Simulation summary

* wurtzite InN [P63mc], (11-20) surface, 3.6 Å film: PBE+D3 ionization energy 5.51 eV